r2SCAN run on YAlSi2O7 (C2, #5) finished: formation energy from the elements = -3.30 eV/atom